First-principles data

When Y$_2$Ni$_2$In (Cmmm) (after r2SCAN structural relaxation, unit cell with c < a < b) is calculated with HSE06 + Boltzmann transport with a constant mean free path (remark: the same calculation in r2SCAN missed its lab check; so anisotropic that a polycrystal's value can lie far from the mean), the single-band carrier concentration at 295 K from the absolute value of the mean R$_H$ is 4.14 ×10²² cm⁻³ and the Hall mobility at 295 K normalized to a 1 nm mean free path is 1.06 cm2/V·s.
When a suspended (111)-oriented film, 3.01 nm in thickness, of RuAl (Pm$\bar{3}$m) (35-layer slab, Al-terminated on both sides) is calculated with RPBE on rescaled r2SCAN geometries, the density of states at the Fermi level is 0.905 states/(eV atom).
We ran HSE06 ΔSCF on r2SCAN+rVV10 geometries on an S atom (in C6H13S; bonded to C, and to Zr of the surface; accepting an H bond from O) of reacted HexSH (split into C6H13S (on Zr) and H (on O)) on OH-terminated m-ZrO$_2$($\bar{1}$11) (4.5 bridging OH nm⁻²) (adsorbate coverage of 0.75 per nm²) (remark: its lab check passed, but had no case like this; other products may be lower) and found that its E$_B$(S 2p3/2) (adsorbate-free surface E$_{vac}$ = 0, calibrated to one experimental line) is 165.88 eV.
When the reaction La(HCOO)* + 2 F* → La vacancy + LaF2(HCOO)(g) at a top La atom (originally bonded to 9 F) on LaF$_3$(0001) (surface area of 1.33 nm² per cell) is calculated with ωB97M-V//r2SCAN+rVV10 (remark: not checked against measurements), the energy cost of releasing the etch product from the surface into the gas phase is 6.33 eV.
When one H2 molecule in amorphous AlN (at one cell's bottleneck, in a ring of 3 Al and 3 N atoms, centred 1.78 Å from the nearest atom of the undisturbed glass, closest contact H to Al 1.76 Å, at the transition state) is calculated with r2SCAN+rVV10 (remark: a learned potential made the glass; for the intact gas, which may also react with the glass), the largest harmonic wavenumber of the guest species with the host immobilized is 4000 cm^-1, the 2nd largest harmonic wavenumber of the guest species with the host immobilized is 1580 cm^-1, the 3rd highest harmonic eigenfrequency of the guest with the glass immobilised is 1280 cm^-1, the 4th highest harmonic frequency of the guest (host atoms fixed) is 740 cm^-1 and the 5th highest harmonic frequency of the guest (host atoms fixed) is 600 cm^-1.
When the reaction Ru(CH3C(O)CHC(CH2)O)(acac)(CO)2* → Ru(acac)(CO)2* + CH3C(O)CHC(CH2)O* on Ru(10-11) (acac: acetylacetonate) is calculated with RPBE//rev-vdW-DF2 (remark: this method puts whole depositions too far uphill), the surface reaction energy ΔE, each adsorbate in its own cell is -0.71 eV.
When the reaction Si2H6(g) + H* → Si2H5* + H2(g) (exchange with a surface group; the molecule's Si atom gives one of its own H atoms to the leaving group, and takes the surface's) at a surface Si atom on H-covered Si(110) (1.25 nm² cell) is calculated with transition-state theory on HSE06-D3(BJ)//r2SCAN+rVV10 (remark: not checked against measurements), the log10 of the rate constant in s⁻¹ from the adsorbed state at 800 °C is 3.6.
When F on O's site next to a vacancy of O in monoclinic HfO2 (P21/c) (charge 0, spin 1/2, on the O site with 4 Hf at a mean 2.20 Å and the O site with 3 Hf at a mean 2.08 Å, about C1 symmetry, nucleus: Hf with 7 O at 2.04 to 2.26 Å, 5.75 Å from the atom with the most spin) is calculated with hybrid DFT (HSE06) (remark: hardly checked against measurements for such a metal; the orbital term is left out, and may be large; the isotropic part lacks core polarization), the ¹⁷⁷Hf Fermi contact hyperfine interaction is 17.7 MHz and the ¹⁷⁷Hf anisotropic hyperfine parameter b (A∥ = a + 2b) is -0.43 MHz.